Simulation summary

HSE06 hybrid DFT gives Hg7ZnTe8 (Amm2) a calculated energy gap between occupied and unoccupied states of 0.136 eV.
DSH gives Si substituting for O (next to 4 Gd) in Gd2Sn2O7 (Fd-3m) (1 in 28) a calculated energy gap between occupied and unoccupied states of 1.839 eV, a net μ_spin per cell of 58 μ_B and a maximum local spin moment of 7.008 μ_B.
PBE0 gives a neutral vacancy on the O sublattice (VO) (next to 3 Si) in ZrSi3O8 (Cmmm) (24 atoms/cell) a calculated energy gap between occupied and unoccupied states of 2.979 eV.
DSH predicts that a neutral vacancy on the O sublattice (VO) (site 3 of 8) in SrUSe2O8 (P-1) (24 atoms/cell) has a calculated energy gap between occupied and unoccupied states of 3.986 eV.
HSE06 hybrid DFT gives a Sb dopant on a Te site (SbTe) in MoSeTe (P63mc) (dopant: Sb, 12.5%) a calculated energy gap between occupied and unoccupied states of 0.000 eV.
r²SCAN+D3(BJ) predicts that tetradymite-type Sb2SeTe2 (R-3m) has a calculated energy gap between occupied and unoccupied states of 0.184 eV.
rSCAN predicts that a neutral vacancy on the Ge sublattice (VGe) (site 4 of 9) in Ge9Si7 (Cm) (48 atoms/cell) has a calculated energy gap between occupied and unoccupied states of 0.000 eV.
MS-PBEl gives Mn substituting for Hg in HgTe (F-43m) (1 in 16) a calculated energy gap between occupied and unoccupied states of 0.000 eV.
DFT-LDA gives an As dopant on a Te site (AsTe) in chalcopyrite AgGaTe2 (dopant: As, 25%) a calculated energy gap between occupied and unoccupied states of 0.000 eV.
SOGGA gives a Te dopant on an At site (TeAt) in AgIn2Po3At (P1) (on 1 of 4 sublattice sites) a calculated energy gap between occupied and unoccupied states of 0.000 eV.
DFT-LDA predicts that YSc4AlN6 (C2/m) has a calculated energy gap between occupied and unoccupied states of 0.118 eV.
HSE06+D3(BJ) predicts that a neutral Sb-on-S antisite (SbS) in Sb4Te2S (R-3m) (28 atoms/cell) has a calculated energy gap between occupied and unoccupied states of 0.000 eV.
CAM-B3LYP predicts that a neutral S-on-Hg antisite in BeCdHgS3 (P3m1) (24-atom cell) has a calculated energy gap between occupied and unoccupied states of 3.643 eV, a net μ_spin per cell of 2 μ_B and a maximum local spin moment of 0.706 μ_B.
AM05 gives a neutral interstitial H atom (H(i)) in Cd2Hg2STe3 (Pmm2) (32 atoms/cell) a calculated energy gap between occupied and unoccupied states of 0.000 eV.
DFT (PBEsol) gives a neutral Te vacancy (site 8 of 10) in Nb3Te5 (P1) (32-atom cell) a calculated energy gap between occupied and unoccupied states of 0.000 eV.
HSEsol gives a N dopant on an O site (NO) (site 3 of 4) in CaZrTi2O7 (C2) (on 1 of 21 sublattice sites) a calculated energy gap between occupied and unoccupied states of 2.309 eV, a net μ_spin per cell of 1 μ_B and a maximum local spin moment of 0.662 μ_B.
DFT-LDA gives Mo3Zn2N (P4132) a calculated energy gap between occupied and unoccupied states of 0.000 eV.
M06-SX predicts that a Cd dopant on an Ag site (CdAg) in AuAgF5 (C2/c) (on 1 of 4 sublattice sites) has a calculated energy gap between occupied and unoccupied states of 3.057 eV, a net μ_spin per cell of 1 μ_B and a maximum local spin moment of 0.682 μ_B.
r2SCAN meta-GGA gives a Zn dopant on a Hg site (ZnHg) (next to 1 Se and 3 Te) in Cd3Hg3SeTe5 (P3m1) (dopant: Zn, 11.1%) a calculated energy gap between occupied and unoccupied states of 0.020 eV.
HSE06 hybrid DFT gives the neutral As self-interstitial (As(i)) in InGaAsSb (Pmm2) (24 atoms/cell) a calculated energy gap between occupied and unoccupied states of 0.000 eV.
DD-r²SCANH gives an As dopant on a S site (AsS) (site 1 of 2) in Ag2Ga2S3Te (C2) (on 1 of 12 sublattice sites) a calculated energy gap between occupied and unoccupied states of 0.000 eV and a maximum local spin moment of 0.246 μ_B.
r2SCAN meta-GGA predicts that a neutral vacancy on the F sublattice (VF) in a sheet of CuF3 (32 atoms/cell) (remark: doubtful: two programs disagree under PBEsol) has a calculated energy gap between occupied and unoccupied states of 0.393 eV.
HSE03 predicts that a neutral vacancy on the As sublattice (VAs) (site 4 of 6) in Al7PAs6 (R3m) (42 atoms/cell) has a calculated energy gap between occupied and unoccupied states of 0.000 eV, a net μ_spin per cell of 1 μ_B and a maximum local spin moment of 0.072 μ_B.
HSE06 hybrid DFT gives Cr substituting for Ge in thortveitite-type In2Ge2O7 (C2/m) (1 in 8) a calculated energy gap between occupied and unoccupied states of 2.945 eV, a net μ_spin per cell of 2 μ_B and a maximum local spin moment of 1.687 μ_B.
r²SCAN+rVV10 predicts that a neutral Mo-on-S antisite (MoS) (site 3 of 5) in Mo3S5Se (P3m1) (36 atoms/cell) has a calculated energy gap between occupied and unoccupied states of 0.132 eV.
HSE06 hybrid DFT predicts that Ba2UCu2Se5 (C2/m) has a calculated energy gap between occupied and unoccupied states of 1.301 eV and a maximum local spin moment of 1.965 μ_B.
HSE06+D3(BJ) gives a N dopant on an O site (NO) in MoOCl4 (I4) (on 1 of 4 sublattice sites) (remark: doubtful: the cell's symmetry or starting geometry may have kept it from a lower structure) a calculated energy gap between occupied and unoccupied states of 0.000 eV.
HSE06 hybrid DFT predicts that a neutral C-on-S antisite (CS) (next to 6 Sc) in YSc3C2S2 (P3m1) (32 atoms/cell) has a calculated energy gap between occupied and unoccupied states of 0.000 eV.
DFT (PBEsol) gives a neutral vacancy on the K sublattice (VK) in K2SrZn2S4 (C2/m) (27 atoms/cell) a calculated energy gap between occupied and unoccupied states of 0.000 eV.
HSE06 hybrid DFT gives Br substituting for W in β-WSi2 (1 in 9) a calculated energy gap between occupied and unoccupied states of 0.000 eV.
r2SCAN meta-GGA predicts that a Pt dopant on an In site (PtIn) in zinc-blende InN (on 1 of 27 sublattice sites) has a calculated energy gap between occupied and unoccupied states of 0.000 eV.
DFT (PBEsol) gives a Rb atom occupying a K lattice site in KNaHgTe2 (I-4m2) (1 in 9) a calculated energy gap between occupied and unoccupied states of 0.135 eV and a calculated largest energy gap near the Fermi level of 0.412 eV.